{"formula": "monoclinic HfO2(-111) with hydroxyl coverages of 2.3 OH/nm² (terminal) and 2.3 OH/nm² (bridging)", "case": "reaction O-H* + InMe3 → O-InMe2* + CH4 (first ligand exchange), 1.31 nm² cell", "xc": "transition-state theory on r2SCAN+rVV10", "remark": "this method missed its lab check on barriers", "log10 of the rate of crossing the barrier in s⁻¹ (from the gas at 1 Torr, per free site, 400 °C)": 4.5, "log10 of the rate constant of crossing the barrier in s⁻¹ (from the adsorbed state, 100 °C)": 5.2, "log10 of the rate constant of crossing the barrier in s⁻¹ (from the adsorbed state, 200 °C)": 6.9, "log10 of the rate constant of crossing the barrier in s⁻¹ (from the adsorbed state, 300 °C)": 8.0, "log10 of the rate constant of crossing the barrier in s⁻¹ (from the adsorbed state, 400 °C)": 8.8}
{"formula": "shorted metal-ferroelectric-metal structure of Pca2_1 ZrO2(001) with Mo(110) as top and bottom electrodes", "case": "8 cation planes thick, bcc Mo strained to fit the film, abrupt single-domain model, polarization counted from cubic fluorite, with 1/2 O added and 1/2 H added for each outermost cation at its top interface, polarized toward the top interface", "xc": "PBEsol on r2SCAN+rVV10 geometries", "remark": "not checked against measurements", "out-of-plane electric field in the film (negative if it opposes the polarization) [MV/cm]": -0.3}
{"formula": "clean wurtzite ZnO(10-10)", "case": "ordered monolayer of the phosphonic acid C2H7O3P (R-PO(OH)2 → RPO3H* + H*, R = ethyl, H* on a surface anion)", "xc": "r2SCAN+rVV10 on rev-vdW-DF2 geometries", "remark": "not checked against measurements; a small difference, which magnifies errors; at one density or more, protons moved, so the layer isn't quite the equation's product", "reaction energy per added molecule (on going from 2.39 to 2.98 per nm², negative if favourable) [eV]": -3.7}
{"formula": "cubic GaAs", "case": "N–Be complex (N_As–Be_Ga), charge -1, atom: Be with 1 N at 1.77 Å and 3 As at 2.43 to 2.44 Å, part of the defect", "xc": "r2SCAN", "Bader charge of Be (ground state) [e]": 1.60}